First-principles data

formula & symmetry & system & theory & remark & result \\
\hline
hexagonal PdSiTi & P63mc & - & AM05 & - & N(E) within ~0.2 eV of EF 0.408 states/eV per atom \\
tetragonal Al4CuW & I4/mmm & - & r²SCAN & - & N(E) within ~0.2 eV of EF 0.136 states/eV per atom; polarization-averaged intraband plasma energy 4.524 eV; ħω_p,ab 4.301 eV; ħω_p,c 4.940 eV; ρ0λ averaged over transport directions 24.32 10⁻¹⁶ Ω m²; ρ0λ within the basal plane 28.91 10⁻¹⁶ Ω m² \\
CaPdGe & P63/mmc & - & r²SCAN & - & density ρ 5.794 g/cm3; mean nearest-neighbour distance 2.723 Å; cell parameter a 4.337 Å; length of lattice vector c 7.712 Å; Pd-site bond length averaged over the 3 nearest neighbours 2.504 Å \\
trigonal HNaPRb & P3m1 & - & WC & - & volume 24.1 Å³ per atom \\
tetragonal CsRbTe & P4/nmm & under biaxial strain of +1.5% in the (001) plane & DD-RSH-CAM & - & calculated energy band gap 3.66 eV \\
tetragonal Al5NbRh4 & P4/mmm & constrained to the NbNi4Al5 lattice & LDA & - & N(E) within ~0.2 eV of EF 0.271 states/eV per atom \\
perovskite CaCl3Cs & - & - & B3PW91 & - & volume 32.6 Å³ per atom \\
GaAl2PSb2 & P3m1 & - & PBEsol & - & bulk modulus B 58 GPa \\
Sn4GeTe5 & I4 & - & HSE06 & - & cell parameter a 9.940 Å; length of lattice vector c 6.356 Å; density ρ 6.269 g/cm3; mean nearest-neighbour distance 2.965 Å \\
tetragonal AlB2Rh2 & I4/mmm & - & r²SCAN & - & volume 11.0 Å³ per atom \\
trigonal B3GaP4 & P3m1 & - & HSE06 & without LO-TO splitting & highest phonon wavenumber at q = 0 (without LO–TO splitting) 790 cm⁻¹ \\
tetragonal I2Li4O & I4/mmm & constrained to the Li4OBr2 lattice & LDA & - & calculated energy band gap 4.23 eV \\